1. alpha-LiNbWO6: r²SCAN (remark: signs depend on the cell's orientation) nonlinear optical coefficient d14 1.99 pm/V